Simulation summary

HSE06+D3(BJ) gives monoclinic NbPtS$_4$Se$_2$Ta (No. 8) an electronic DOS in a window of about ±0.4 eV centered on the Fermi energy of 0.115 states/eV per atom and an alloy formation enthalpy from the C2/m parent compounds PtNb$_2$S$_4$Se$_2$ and PtTa$_2$S$_4$Se$_2$ of -0.054 meV atom⁻¹.

BEEF-vdW predicts that a Cu-on-Ru substitution in tetragonal La$_2$Ni$_3$RuSi$_4$ (No. 115) (1 in 4) has an electronic DOS in a window of about ±0.4 eV centered on the Fermi energy of 0.545 states/eV per atom.